When the rhombohedral CaHfN2(10-10) surface (R-3m, No. 166) (9.4 Å thick) is calculated with HSE12s (remark: doubtful: it includes the strain energy of another functional's geometry), the surface energy σ is 3.5 J/m².
We ran MS1 on the (111) surface of Ir3Rh (Pm-3m) (4.4 Å film) (remark: doubtful: it includes the strain energy of another functional's geometry) and found that its surface energy σ is 2.6 J/m².
We ran PBEsol on the tetragonal WRh3(100) surface (I4/mmm, No. 139) (9.5 Å thick) and found that its surface energy σ is 3.1 J/m².
We ran PET-OMat-S+D3(BJ) (machine-learned potential) on the TiSi2-type RuAl2(001) surface (8.8 Å thick) and found that its surface energy σ is 2.2 J/m².
We ran WC on the (010) surface of NbMo5 (C2/m) (8.9 Å film) (remark: doubtful: it includes the strain energy of another functional's geometry) and found that its surface energy σ is 3.1 J/m².
We ran HSE06 on the cubic MgFeIr2(110) surface (Fm-3m, No. 225) (6.4 Å thick) (remark: doubtful: it includes the strain energy of another functional's geometry) and found that its surface energy σ is 2.4 J/m².
We ran r2SCAN+rVV10 on the (100) surface of Mg4Rh3Cu (I4/mmm) (4.4 Å film) (remark: doubtful: it includes the strain energy of another functional's geometry) and found that its surface energy σ is 1.6 J/m².
When the alpha-tungsten diphosphide(010) surface (4.7 Å thick) is calculated with PBEsol, the surface energy σ is 2.1 J/m².
When the rhombohedral BaRhAg2In4(11-20) surface (R-3m, No. 166) (6.9 Å thick) is calculated with PET-OMat-S (machine-learned potential), the surface energy σ is 0.6 J/m².
When the (010) surface of La2PdGe2 (C2/m) (4.4 Å film) is calculated with PET-OMAD-S (machine-learned potential), the surface energy σ is 1.0 J/m².
We ran WC on the (11-20) surface of In2Al2PAs3 (P3m1) (10.3 Å film) (remark: doubtful: it includes the strain energy of another functional's geometry) and found that its surface energy σ is 0.5 J/m².
We ran LDA on the (110) surface of α-ZrSi (Pnma) (8.3 Å film) (remark: doubtful: it includes the strain energy of another functional's geometry) and found that its surface energy σ is 2.2 J/m².
We ran r²SCAN on the (110) surface of FeNi5 (P4/mmm) (3.5 Å film) and found that its surface energy σ is 2.5 J/m².
We ran r2SCAN+D4 on the fluorite protactinium dioxide(110) surface (9.5 Å thick) and found that its surface energy σ is 1.7 J/m².
When the rhombohedral MgCd3S2Se2(11-20) surface (R3m, No. 160) (4.2 Å thick) is calculated with HSE03 (remark: doubtful: it includes the strain energy of another functional's geometry), the surface energy σ is 0.3 J/m².
When the tetragonal Mg2CdZnO4(100) surface (I-42m, No. 121) (11.8 Å thick) is calculated with r²SCAN, the surface energy σ is 2.6 J/m².